Simulation summary

## Ga5P3Te2S (Pmm2), at 600 K
r2SCAN results
lattice thermal conductivity (a): 7.8 W/(m K)
lattice thermal conductivity (b): 4.9 W/(m K)
lattice thermal conductivity (c): 4.1 W/(m K)

## tetragonal Sr₂Ca₂Sb₂O (No. 139), at 300 K
r2SCAN+rVV10 results
lattice thermal conductivity (a): 5.8 W/(m K)
lattice thermal conductivity (b): 5.8 W/(m K)
lattice thermal conductivity (c): 2.0 W/(m K)

## monoclinic K₂TcI₆ (No. 14), at 300 K
r2SCAN+rVV10 results
lattice thermal conductivity (a): 0.27 W/(m K)
lattice thermal conductivity (b): 0.31 W/(m K)
lattice thermal conductivity (c): 0.32 W/(m K)

## orthorhombic Al₄GeS₇ (No. 31), at 300 K
r2SCAN results
lattice thermal conductivity (a): 0.57 W/(m K)
lattice thermal conductivity (b): 0.67 W/(m K)
lattice thermal conductivity (c): 0.79 W/(m K)